First-principles data

formula  symmetry  system  method  remark  result
the aqueous cleavage of the Si-O bond of Si(OH)3-OGe(OH)3 (a cluster model of SiGe's oxide) by HF with HCl  -  3 further explicit waters, etchant at 1 mol/L, its parts already together, associative path  r2SCAN-D4/SMD//B3LYP-D4  this method missed its lab check  largest free energy barrier at 25 °C measured from the reactants or any preceding minimum 48.5 kJ mol⁻¹; log10 of the reaction rate per bond in 1/s from the Eyring equation at 25 °C with the preassociated etchant complex at 1 M 4.3
β-gallium oxide  C2/m  F incorporated on the O sublattice complexed with Be incorporated on the Ga sublattice, charge 0, on the Ga site with 4 O at 1.84 to 1.87 Å and the O site with 3 Ga at 1.84 to 1.94 Å  r2SCAN  -  average Bader charge of 2 O atoms 2.0 Å from the defect center -1.42 e; Bader charge on a single O atom at 2.2 Å from the defect centre -1.44 e; average Bader charge of 2 Ga atoms 2.8 Å from the defect center 2.01 e; average Bader charge of 2 Ga atoms 3.0 Å from the defect center 1.91 e; average Bader charge of 2 O atoms 3.1 Å from the defect center -1.29 e; average Bader charge of 2 O atoms 3.2 Å from the defect center -1.30 e
diffusion of the Si vacancy along the coincidence interface of tetragonal MoSi2(110) with two sheets of graphene  -  matched at 4:13 surface cells, rotated by 13.9°, graphene strained by 2.1% and 1.8%  RPBE+D4  the same calculation in r2SCAN missed its lab check; an idealized interface  energy change on moving the defect from bulk MoSi2 to the boundary (negative if energetically favourable) -1.70 eV
anatase TiO2 (I41/amd) doped with Ge on 1.56% of the Ti sites (4.6×10²⁰ cm⁻³)  -  periodic array of neutral dopants, at the undoped r2SCAN lattice, no spin-orbit coupling  TASK on r2SCAN geometries  not checked against measurements  root-mean-square matrix element for electron scattering by dopants, multiplied by the cell volume, at wavevector transfer 0.66 Å⁻¹ and 0.12 eV from the band edge 44 eV Å³
HfSiO4  I41/amd  F on O's site next to P on Si's site, charge -1, spin 1/2, about C1 symmetry, nucleus: P with 3 O at 1.66 to 1.78 Å and 1 Si at 2.45 Å, part of the defect and with the most spin  HSE06  this charge is never the stable one; the isotropic part lacks core polarization  A_iso(³¹P) 1752 MHz; ³¹P dipolar HFC A_dip (A∥ = A_iso + 2A_dip) 189 MHz
aqueous SiH2(GeH3)-GeH3 + F⁻ reaction (Si–Ge cleavage, SiGe cluster model)  -  no further explicit waters, etchant at 1 mol/L, associative path  ωB97M-V/C-PCM//B3LYP-D4  this method missed its lab check; with so few waters the separated reactants lie too high, so the etchant seems too reactive  G(reactant complex) − G(separated reactants) at 25 °C 15.7 kJ mol⁻¹; ΔG(INT) vs. separated reactants (adduct, 25 °C) -41.7 kJ mol⁻¹; product-complex free energy at 25 °C, referenced to the free reactants -15.6 kJ mol⁻¹
reconstructed a-SiO2 surface with OH  -  one impact of a neutral 25 eV Ar atom, incident along the normal, on a line that passes 1.06 Å from O 2.2 Å below the top and 1.50 Å from Si 2.4 Å below the top, slab at 0 K, at the moment of the greatest force on the projectile  r2SCAN+rVV10 on r2SCAN geometries  not checked against measurements; one trajectory, not a mean; a learned potential made the glass  E_pot relative to the resting slab plus the isolated projectile 7.48 eV
As substitutional at the Se site of freestanding single-layer 1T-HfSe2  -  -  r2SCAN+rVV10  a shallow level, mostly set by the cell's size; depends on the cell's size; one charge is never the lowest in HSE06 (negative U); such values missed their lab check  (0/−1) acceptor level above the valence band 0.22 eV; (0/−1) acceptor level below the conduction band 0.73 eV; defect level ε(0/-1) with respect to the vacuum level -5.67 eV
attack by H2O2, with retention of its O–O bond, that ruptures the Sc–O bond of a Sc(OH)F(H2O)-OSc(OH)2(H2O) cluster representing Sc2O3 in aqueous medium  -  3 further explicit waters, etchant at 1 mol/L, a path on which the metal first binds the new group  ωB97M-V/SMD//B3LYP-D4  this method missed its lab check; the metal has fewer neighbors than in many solids, so may react far more easily than its film; the metal may hold too few waters; ωB97M-V's barriers on metals are below measured ones; forms with a further bridge, which can be much lower, were left out  Gibbs energy of activation at 25 °C taken as the largest increase from the reactants or any preceding minimum on or off the reaction path 46.4 kJ mol⁻¹; log10 of the pseudo-first-order Eyring rate constant per bond in s⁻¹ at 25 °C and 1 mol/L etchant 4.7
SiMe3Cl adsorbed on bare rutile GeO2(110)  -  coverage 0.93 per nm², reacted: split into SiC3H9 (on O) and Cl (on Ge), 1 Si-Cl bond opened  rev-vdW-DF2//r2SCAN+rVV10  not checked against measurements; depends on the slab's thickness; other products may be lower  E_ads for reactive adsorption from the gas phase (negative if exothermic) -1.64 eV
gas-phase dissociative electron attachment e⁻ + Te(NH2)(NHtBu) → Te(NH2) + NHtBu⁻  -  -  r2SCAN-D4//ωB97X-D3(BJ)  not checked against measurements  thermodynamic threshold (T = 0 K) 1.30 eV
V_O near the a-ZrO2/a-SiO2 interface  -  1.4 Å into the amorphous SiO2 from interface 2, at a site bonded to 2 Si + 1 Zr  HISS  one site in one model; not converged with the cell's size; the same calculation in HSE06 missed its lab check  U_eff (q = 0) 2.04 eV
hexagonal wurtzite Al0.67Sc0.33N(0001) slab between the Ti-terminated (111) surfaces of two TiN electrodes shorted together  -  8 cation planes thick, ordered alloy with zigzag chains of the rarer cation, rock-salt TiN strained to fit the film, abrupt single-domain model, with Ta in place of the metal of the electrode's first plane at its top interface, polarized toward the top interface, planes counted from the interface that the polarization points away from  r2SCAN+rVV10  not checked against measurements; the electrode is strained by up to 5.6%  out-of-plane component of the cation–anion relative polar displacement for cation layer 7 0.52 Å; out-of-plane component of the cation–anion relative polar displacement for cation layer 8 0.57 Å
F-precovered Rh(111) (9.9 F per nm²) with adsorbed CH3CH2OH  -  1.01 nm² cell  rev-vdW-DF2  this method missed its lab check on clean surfaces  E_ad (negative = bound) -1.68 eV; adsorption energy relative to that on the clean surface (positive = destabilized) -0.92 eV
WNi4  I4/m  -  r2SCAN  not checked against measurements  resistivity–mean free path product for transport along a, constant-λ approximation 14.9 ×10⁻¹⁶ Ω m²; c-axis ρ₀λ figure of merit in the constant-mean-free-path approximation 8.84 ×10⁻¹⁶ Ω m²; direction-averaged ρ₀λ product (constant mean free path approximation) 12.1 ×10⁻¹⁶ Ω m²
sphalerite (zinc sulfide)  -  Zn vacancy defect complexed with Ga incorporated on the Zn sublattice, in the lowest form on its migration path  r2SCAN  not checked against measurements  relaxation volume at charge -1, Fermi level at the top of the valence band -8.4 Å^3; defect relaxation volume in charge state -1 at E_F = E_CBM -17.8 Å^3
Zn at the Σ13 (431)[-111] symmetric tilt grain boundary in fcc Cu  -  substituting for Cu, 1.02 solute atoms per nm²  r2SCAN  -  minimum Zn-Cu internuclear distance 2.51 Å; Bader-analysis charge state of the zinc solute (negative = electrons gained) 0.31 e; additional expansion perpendicular to the boundary plane vs. the clean boundary 0.03 Å
zinc-blende GaAs  F-43m  interstitial Mn, charge +2, 5 unpaired electrons  HSE06  -  nearest-neighbor Mn–As distance (4 As atoms) 2.53 Å; k_stretch(Mn–As) for the 4 nearest As atoms 4.5 eV/Å²; nearest-neighbor Mn–Ga distance (6 Ga atoms) 2.93 Å; k_stretch(Mn–Ga) for the 6 nearest Ga atoms 1.6 eV/Å²
amorphous InGaZnO4 (cooled at 270 K/ps)  -  O atom (bonded to 3 In and 1 Zn; 2.54 Å from the defect) at an O vacancy holding one H (charge -1; as H on metal; the missing O was bonded to 1 In, 1 Ga and 2 Zn; nearest metals Ga at 1.7 Å, Zn at 1.9 Å, In at 2.1 Å, Zn at 2.2 Å and Zn at 3.4 Å)  LAK on r2SCAN geometries  such values missed their lab check; a learned potential made the glass; metals trap two of the electrons, and in HSE06 such forms are almost never as stable as charge +1  ¹⁷O quadrupolar coupling constant C_Q -2.25 MHz
added Ca atom in a-TiO2  -  charge +2, mean over cells' lowest sites  r2SCAN  this method missed its lab check; a learned potential made the glass  first-neighbour distance of the Ca atom 2.22 Å
sinoite (disilicon dinitride oxide)  -  interstitial Co diffusion, path: the lowest for long-range travel along one line, charge 0  HSE06  a rival form or path lies close; the supercell may bias an open shell's anisotropy; not checked against measurements  slope of migration energy vs. tensile biaxial strain in the (001) plane -13 meV/%; strain derivative of the migration barrier for uniaxial stress along [100] (tensile strain positive) -23 meV/%
WOF3 adsorbed on Si-terminated tetragonal WSi2(112) precovered with 12.9 O per nm²  -  1.24 nm² cell  RPBE//rev-vdW-DF2  the same calculation in rev-vdW-DF2 missed its lab check on clean surfaces; the surface itself rearranges; the layer rearranges into a higher form than its reference, and a lower one may exist; may include a further rebuilding of the surface  E_ad (negative = bound) -0.01 eV
elementary step SiH2I2* → SiH2I* + I* on the Si termination of TaSi2(10-12) at 9.2 nm⁻² Cl precoverage  -  1.53 nm² cell  harmonic transition-state theory on r2SCAN+rVV10//rev-vdW-DF2  the same calculation in rev-vdW-DF2 missed its lab check on clean surfaces' barriers; the layer has a lower arrangement that the search missed; the barrier may be too high, as the path starts above the reactants' lowest state; the surface itself rearranges; counts from the reactant's rearranged layer; the top may be too high, as its layer is in a higher form than the reactant's; may include a further rebuilding of the surface; the layer is metastable; DFT didn't follow the whole path  decadic logarithm of the reactive sticking coefficient at 300 °C in the absence of blocking by the layer -25.7
hydroxylated (0001) surface of α-Al2O3 at a bridging OH coverage of 15.3 nm⁻²  -  band of the Si-O stretch of O bonded to two Al and Si (mixed with the bend of OH bonded to two Al; skeletal bend at Si bonded to three C and O; one mode per cell) at the reacting site before the step O-SiMe3* + Al2Me6 → O-Al2Me5* + SiMe4 (earlier: SiMe3(NMe2) binds at O-H and loses NMe2 as HNMe2), 1.4 nm² cell  rev-vdW-DF2  -  mean length of the bonds involved in the stretch 1.666 Å